Relaxed structures from a DFT study of CH3O adsorbed on Rh(100)

They can include metastable forms and reference structures, such as a clean host or a free molecule. Learned potentials proposed many of the starting structures, and made any amorphous part.

A slab (CH3ORh80), relaxed in rev-vdW-DF2 with the first 48 atoms held:
85
Lattice="10.7803 0 0 0 10.7803 0 0 0 25" pbc="T T F"
Rh 0 0 6
Rh 2.695 0 6
Rh 5.39 0 6
Rh 8.085 0 6
Rh 0 2.695 6
Rh 2.695 2.695 6
Rh 5.39 2.695 6
Rh 8.085 2.695 6
Rh 0 5.39 6
Rh 2.695 5.39 6
Rh 5.39 5.39 6
Rh 8.085 5.39 6
Rh 0 8.085 6
Rh 2.695 8.085 6
Rh 5.39 8.085 6
Rh 8.085 8.085 6
Rh 1.347 1.347 7.906
Rh 4.043 1.347 7.906
Rh 6.738 1.347 7.906
Rh 9.433 1.347 7.906
Rh 1.347 4.043 7.906
Rh 4.043 4.043 7.906
Rh 6.738 4.043 7.906
Rh 9.433 4.043 7.906
Rh 1.347 6.738 7.906
Rh 4.043 6.738 7.906
Rh 6.738 6.738 7.906
Rh 9.433 6.738 7.906
Rh 1.347 9.433 7.906
Rh 4.043 9.433 7.906
Rh 6.738 9.433 7.906
Rh 9.433 9.433 7.906
Rh 0 0 9.811
Rh 2.695 0 9.811
Rh 5.39 0 9.811
Rh 8.085 0 9.811
Rh 0 2.695 9.811
Rh 2.695 2.695 9.811
Rh 5.39 2.695 9.811
Rh 8.085 2.695 9.811
Rh 0 5.39 9.811
Rh 2.695 5.39 9.811
Rh 5.39 5.39 9.811
Rh 8.085 5.39 9.811
Rh 0 8.085 9.811
Rh 2.695 8.085 9.811
Rh 5.39 8.085 9.811
Rh 8.085 8.085 9.811
Rh 1.347 1.347 11.728
Rh 4.039 1.349 11.726
Rh 6.738 1.347 11.728
Rh 9.437 1.349 11.726
Rh 1.347 4.043 11.733
Rh 6.738 4.039 11.746
Rh 4.053 4.05 11.745
Rh 9.422 4.05 11.745
Rh 1.347 6.738 11.731
Rh 4.054 6.725 11.744
Rh 6.738 6.744 11.739
Rh 9.421 6.725 11.744
Rh 1.347 9.433 11.729
Rh 4.038 9.429 11.724
Rh 6.738 9.436 11.725
Rh 9.437 9.428 11.724
Rh 5.381 2.671 13.548
Rh 8.095 2.671 13.548
Rh 5.38 8.108 13.548
Rh 8.095 8.108 13.548
Rh 2.696 -0.001 13.553
Rh 10.779 -0.001 13.553
Rh 0.004 2.692 13.555
Rh 2.691 2.692 13.555
Rh 0.009 5.391 13.557
Rh 2.686 5.391 13.557
Rh 5.336 5.402 13.637
Rh 8.139 5.403 13.638
Rh 0.004 8.088 13.555
Rh 2.691 8.088 13.555
Rh 5.39 10.777 13.551
Rh 8.086 10.777 13.551
O 6.737 5.277 15.146
H 6.737 7.245 15.881
C 6.737 6.193 16.239
H 5.835 6.018 16.847
H 7.638 6.019 16.848

A slab (CH3ORh80), relaxed in rev-vdW-DF2 with the first 48 atoms held:
85
Lattice="10.7803 0 0 0 10.7803 0 0 0 25" pbc="T T F"
Rh 0 0 6
Rh 2.695 0 6
Rh 5.39 0 6
Rh 8.085 0 6
Rh 0 2.695 6
Rh 2.695 2.695 6
Rh 5.39 2.695 6
Rh 8.085 2.695 6
Rh 0 5.39 6
Rh 2.695 5.39 6
Rh 5.39 5.39 6
Rh 8.085 5.39 6
Rh 0 8.085 6
Rh 2.695 8.085 6
Rh 5.39 8.085 6
Rh 8.085 8.085 6
Rh 1.347 1.347 7.906
Rh 4.043 1.347 7.906
Rh 6.738 1.347 7.906
Rh 9.433 1.347 7.906
Rh 1.347 4.043 7.906
Rh 4.043 4.043 7.906
Rh 6.738 4.043 7.906
Rh 9.433 4.043 7.906
Rh 1.347 6.738 7.906
Rh 4.043 6.738 7.906
Rh 6.738 6.738 7.906
Rh 9.433 6.738 7.906
Rh 1.347 9.433 7.906
Rh 4.043 9.433 7.906
Rh 6.738 9.433 7.906
Rh 9.433 9.433 7.906
Rh 0 0 9.811
Rh 2.695 0 9.811
Rh 5.39 0 9.811
Rh 8.085 0 9.811
Rh 0 2.695 9.811
Rh 2.695 2.695 9.811
Rh 5.39 2.695 9.811
Rh 8.085 2.695 9.811
Rh 0 5.39 9.811
Rh 2.695 5.39 9.811
Rh 5.39 5.39 9.811
Rh 8.085 5.39 9.811
Rh 0 8.085 9.811
Rh 2.695 8.085 9.811
Rh 5.39 8.085 9.811
Rh 8.085 8.085 9.811
Rh 1.345 1.347 11.717
Rh 4.055 1.348 11.722
Rh 6.737 1.348 11.727
Rh 9.42 1.347 11.724
Rh 6.736 4.046 11.731
Rh 1.347 4.055 11.723
Rh 1.347 6.738 11.727
Rh 4.045 6.738 11.731
Rh 6.737 6.737 11.731
Rh 9.429 6.737 11.73
Rh 1.347 9.421 11.723
Rh 6.735 9.429 11.73
Rh 4.027 4.027 11.756
Rh 9.446 4.028 11.754
Rh 4.026 9.448 11.757
Rh 9.445 9.445 11.752
Rh 5.404 0 13.558
Rh 8.069 0 13.557
Rh 2.712 2.716 13.575
Rh 5.404 2.695 13.558
Rh 8.07 2.695 13.558
Rh 10.759 2.712 13.568
Rh 0 5.405 13.558
Rh 2.695 5.404 13.558
Rh 5.393 5.393 13.559
Rh 8.082 5.392 13.559
Rh -0.001 8.069 13.558
Rh 2.694 8.071 13.558
Rh 5.392 8.082 13.559
Rh 8.082 8.083 13.558
Rh 2.709 10.761 13.575
Rh 10.757 10.76 13.565
O 1.45 1.364 14.819
C 1.503 1.371 16.267
H 0.943 0.506 16.648
H 2.552 1.311 16.591
H 1.051 2.303 16.636

A slab (CH3ORh80), relaxed in rev-vdW-DF2 with the first 48 atoms held:
85
Lattice="10.7803 0 0 0 10.7803 0 0 0 25" pbc="T T F"
Rh 0 0 6
Rh 2.695 0 6
Rh 5.39 0 6
Rh 8.085 0 6
Rh 0 2.695 6
Rh 2.695 2.695 6
Rh 5.39 2.695 6
Rh 8.085 2.695 6
Rh 0 5.39 6
Rh 2.695 5.39 6
Rh 5.39 5.39 6
Rh 8.085 5.39 6
Rh 0 8.085 6
Rh 2.695 8.085 6
Rh 5.39 8.085 6
Rh 8.085 8.085 6
Rh 1.347 1.347 7.906
Rh 4.043 1.347 7.906
Rh 6.738 1.347 7.906
Rh 9.433 1.347 7.906
Rh 1.347 4.043 7.906
Rh 4.043 4.043 7.906
Rh 6.738 4.043 7.906
Rh 9.433 4.043 7.906
Rh 1.347 6.738 7.906
Rh 4.043 6.738 7.906
Rh 6.738 6.738 7.906
Rh 9.433 6.738 7.906
Rh 1.347 9.433 7.906
Rh 4.043 9.433 7.906
Rh 6.738 9.433 7.906
Rh 9.433 9.433 7.906
Rh 0 0 9.811
Rh 2.695 0 9.811
Rh 5.39 0 9.811
Rh 8.085 0 9.811
Rh 0 2.695 9.811
Rh 2.695 2.695 9.811
Rh 5.39 2.695 9.811
Rh 8.085 2.695 9.811
Rh 0 5.39 9.811
Rh 2.695 5.39 9.811
Rh 5.39 5.39 9.811
Rh 8.085 5.39 9.811
Rh 0 8.085 9.811
Rh 2.695 8.085 9.811
Rh 5.39 8.085 9.811
Rh 8.085 8.085 9.811
Rh 1.336 1.335 11.744
Rh 4.043 1.348 11.731
Rh 6.75 1.335 11.744
Rh 9.433 1.354 11.739
Rh 1.352 4.038 11.724
Rh 4.043 4.043 11.729
Rh 6.733 4.039 11.724
Rh 9.433 4.046 11.725
Rh 1.352 6.739 11.726
Rh 4.043 6.737 11.728
Rh 6.734 6.739 11.726
Rh 9.433 6.737 11.728
Rh 1.337 9.44 11.745
Rh 4.043 9.433 11.733
Rh 6.748 9.44 11.745
Rh 9.433 9.429 11.746
Rh 0.01 2.717 13.548
Rh 8.075 2.718 13.547
Rh 0.009 8.061 13.548
Rh 8.076 8.061 13.548
Rh 0.054 0.013 13.637
Rh 2.704 0.001 13.557
Rh 5.381 0.001 13.557
Rh 8.031 0.013 13.638
Rh 2.7 2.698 13.555
Rh 5.386 2.698 13.555
Rh 0.001 5.387 13.551
Rh 2.694 5.389 13.553
Rh 5.391 5.389 13.553
Rh 8.085 5.387 13.551
Rh 2.699 8.082 13.555
Rh 5.386 8.082 13.555
O 9.433 10.665 15.145
H 9.442 1.85 15.884
C 9.435 0.798 16.24
H 8.532 0.628 16.846
H 10.334 0.618 16.851

A slab (CH3ORh80), relaxed in rev-vdW-DF2 with the first 48 atoms held:
85
Lattice="10.7803 0 0 0 10.7803 0 0 0 25" pbc="T T F"
Rh 0 0 6
Rh 2.695 0 6
Rh 5.39 0 6
Rh 8.085 0 6
Rh 0 2.695 6
Rh 2.695 2.695 6
Rh 5.39 2.695 6
Rh 8.085 2.695 6
Rh 0 5.39 6
Rh 2.695 5.39 6
Rh 5.39 5.39 6
Rh 8.085 5.39 6
Rh 0 8.085 6
Rh 2.695 8.085 6
Rh 5.39 8.085 6
Rh 8.085 8.085 6
Rh 1.347 1.347 7.906
Rh 4.043 1.347 7.906
Rh 6.738 1.347 7.906
Rh 9.433 1.347 7.906
Rh 1.347 4.043 7.906
Rh 4.043 4.043 7.906
Rh 6.738 4.043 7.906
Rh 9.433 4.043 7.906
Rh 1.347 6.738 7.906
Rh 4.043 6.738 7.906
Rh 6.738 6.738 7.906
Rh 9.433 6.738 7.906
Rh 1.347 9.433 7.906
Rh 4.043 9.433 7.906
Rh 6.738 9.433 7.906
Rh 9.433 9.433 7.906
Rh 0 0 9.811
Rh 2.695 0 9.811
Rh 5.39 0 9.811
Rh 8.085 0 9.811
Rh 0 2.695 9.811
Rh 2.695 2.695 9.811
Rh 5.39 2.695 9.811
Rh 8.085 2.695 9.811
Rh 0 5.39 9.811
Rh 2.695 5.39 9.811
Rh 5.39 5.39 9.811
Rh 8.085 5.39 9.811
Rh 0 8.085 9.811
Rh 2.695 8.085 9.811
Rh 5.39 8.085 9.811
Rh 8.085 8.085 9.811
Rh 1.347 1.344 11.725
Rh 6.738 1.347 11.729
Rh 4.047 1.352 11.724
Rh 9.428 1.352 11.724
Rh 1.347 4.036 11.739
Rh 6.738 4.042 11.731
Rh 4.031 4.056 11.744
Rh 9.445 4.056 11.744
Rh 1.347 6.741 11.746
Rh 4.032 6.73 11.745
Rh 6.738 6.737 11.733
Rh 9.443 6.73 11.745
Rh 1.347 9.433 11.728
Rh 4.047 9.432 11.725
Rh 6.738 9.433 11.728
Rh 9.429 9.432 11.725
Rh 2.705 2.673 13.548
Rh 10.771 2.673 13.548
Rh 2.705 8.109 13.548
Rh 10.771 8.109 13.548
Rh -0.001 0.003 13.551
Rh 2.696 0.003 13.551
Rh 5.389 0.001 13.553
Rh 8.086 0.001 13.553
Rh 5.395 2.692 13.555
Rh 8.081 2.692 13.555
Rh 2.749 5.378 13.637
Rh 5.399 5.389 13.557
Rh 8.076 5.389 13.557
Rh 10.726 5.378 13.637
Rh 5.394 8.088 13.555
Rh 8.081 8.088 13.555
O 1.348 5.502 15.145
H 1.348 3.533 15.874
C 1.348 4.583 16.236
H 0.446 4.755 16.845
H 2.249 4.755 16.845
